First-principles data

AuLa2Pt2 in P4/mbm, neutral point defect Au_La, 30-atom cell, from the pure elements
functional: HSE06
remark: doubtful: it includes the strain energy of another functional's geometry
defect formation energy: 2.59 eV